DFT results

[ωB97M-V//ωB97X-D3(BJ)] gas-phase dissociation Si(OH)3(OEt)⁺ → Si(OH)2(OEt) + OH⁺ (remark: not checked against measurements): dissociation energy (T = 0 K) = 9.20 eV
[ωB97M-V//ωB97X-D3(BJ)] GeOF⁺ formation from gaseous GeOF2⁺ by neutral loss of F (remark: not checked against measurements): dissociation energy (T = 0 K) = 3.41 eV
[ωB97M-V//ωB97X-D3(BJ)] the gas-phase dissociation ZnMe(CH2Ph)⁺ → Zn(CH2Ph)⁺ + CH3 (remark: not checked against measurements): dissociation energy (T = 0 K) = 2.31 eV
[ωB97M-V//ωB97X-D3(BJ)] gas-phase elimination of an atomic bromine anion from SiH2Br⁻ to leave SiH2 (remark: not checked against measurements): dissociation energy (T = 0 K) = 1.68 eV
[ωB97M-V//ωB97X-D3(BJ)] gas-phase dissociation CF3CH2CF3⁻ (rearranged) → CF3CH2 + CF3⁻, parent molecule: 1,1,1,3,3,3-hexafluoropropane (remark: not checked against measurements; the ion is at best metastable): dissociation energy (T = 0 K) = 1.85 eV
[ωB97M-V//ωB97X-D3(BJ)] gas-phase dissociation C5Me5⁺ → C9H12 (SMILES CC1=C(C)C(C)=C(C)[C]1) + CH3⁺, parent molecule: pentamethylcyclopentadienyl radical (remark: not checked against measurements): dissociation energy (T = 0 K) = 7.44 eV
[ωB97M-V//ωB97X-D3(BJ)] dissociation of gaseous TeO(OH)⁻ into TeO⁻ and OH (remark: not checked against measurements): dissociation energy (T = 0 K) = 2.68 eV
[ωB97M-V//ωB97X-D3(BJ)] the gas-phase dissociation B2Cl4⁻ → BCl2BCl + Cl⁻, parent molecule: diboron tetrachloride (remark: not checked against measurements): dissociation energy (T = 0 K) = 2.97 eV
[ωB97M-V//ωB97X-D3(BJ)] the gas-phase dissociation MoH2Cl⁺ (rearranged) → MoH2 + Cl⁺ (remark: not checked against measurements): dissociation energy (T = 0 K) = 8.93 eV
[ωB97M-V//ωB97X-D3(BJ)] gas-phase dissociation nBuSH⁺ → nPr + CH2SH⁺, parent molecule: 1-butanethiol (remark: not checked against measurements): dissociation energy (T = 0 K) = 2.04 eV
[ωB97M-V//ωB97X-D3(BJ)] gas-phase elimination of an atomic chlorine anion from SiHClBr⁻ to leave SiHBr (remark: not checked against measurements): dissociation energy (T = 0 K) = 2.19 eV
[ωB97M-V//ωB97X-D3(BJ)] gas-phase fragmentation of precursor ion [CF3OCHF2]⁻ (a loose complex) to product ion [CHF2OCF2]⁻ by neutral loss of F, parent molecule: difluoromethyl trifluoromethyl ether (remark: not checked against measurements): dissociation energy (T = 0 K) = 3.75 eV
[ωB97M-V//ωB97X-D3(BJ)] gas-phase dissociation (CF3)2CHOH⁺ → CF3CHCF3⁺ (rearranged) + OH, parent molecule: hexafluoroisopropanol (remark: not checked against measurements): dissociation energy (T = 0 K) = 2.01 eV
[ωB97M-V//ωB97X-D3(BJ)] PH3 elimination from gaseous W(CO)5(PH3)⁺ yielding W(CO)5⁺ (remark: not checked against measurements; far from the other functionals): dissociation energy (T = 0 K) = 2.02 eV
[ωB97M-V//ωB97X-D3(BJ)] neutral loss of H from rearranged gaseous LuH3⁺ yielding the fragment ion LuH2⁺ (remark: not checked against measurements): dissociation energy (T = 0 K) = 1.80 eV
[ωB97M-V//ωB97X-D3(BJ)] breakup of the loosely bound anionic complex CHFBr2⁻ into free H⁻ and neutral CFBr2 in vacuum (remark: not checked against measurements): dissociation energy (T = 0 K) = 4.37 eV
[ωB97M-V//ωB97X-D3(BJ)] the gas-phase dissociation SeO2(OH)2⁺ → SeO2(OH) + OH⁺ (remark: not checked against measurements): dissociation energy (T = 0 K) = 4.48 eV
[ωB97M-V//ωB97X-D3(BJ)] LaCl2(C2H4)⁺ formation from gaseous LaCl3(C2H4)⁺ by neutral loss of Cl (remark: not checked against measurements): dissociation energy (T = 0 K) = 1.34 eV
[ωB97M-V//ωB97X-D3(BJ)] gas-phase dissociation Ir(OMe)⁺ → Ir⁺ + OCH3 (remark: not checked against measurements; a ground state's spin is unsure): dissociation energy (T = 0 K) = 3.39 eV
[ωB97M-V//ωB97X-D3(BJ)] PH3⁺ formation by elimination of neutral Mo(CO) from gas-phase Mo(CO)(PH3)⁺ (remark: not checked against measurements): dissociation energy (T = 0 K) = 5.26 eV
[ωB97M-V//ωB97X-D3(BJ)] the gas-phase dissociation Mo(C2H4)(CO)4⁻ → Mo(C2H4)(CO)3⁻ + CO (remark: not checked against measurements): dissociation energy (T = 0 K) = 1.51 eV
[ωB97M-V//ωB97X-D3(BJ)] gas-phase dissociation SiCl(NMe2)⁺ → Si(NMe2)⁺ + Cl (remark: not checked against measurements): dissociation energy (T = 0 K) = 2.20 eV
[ωB97M-V//ωB97X-D3(BJ)] anion fragmentation (Ir(CO)2(NO)⁻ → Ir(CO)2 + NO⁻, gas phase) (remark: not checked against measurements; unsure, as CCSD(T) disagrees): dissociation energy (T = 0 K) = 3.71 eV
[ωB97M-V//ωB97X-D3(BJ)] WO⁺ formation from gaseous WOBr⁺ by neutral loss of Br (remark: not checked against measurements): dissociation energy (T = 0 K) = 3.36 eV